DFT results

* Ge2SnTe3 [I4/mmm], at 3 GPa: DFT-PBEsol atomic volume 26.1 Å^3/atom
* Ba2O6SnTi [Fm-3m], -2% biaxial strain in the (001) plane: PET-OMat-S+D3(BJ) (machine-learned potential) atomic volume 13.3 Å^3/atom
* Li3MgO16V8 [Cm]: PBE+U atomic volume 10.9 Å^3/atom
* O9Pb3TiZr2 [Pm]: SevenNet-0+D3(BJ) (machine-learned potential) atomic volume 14.3 Å^3/atom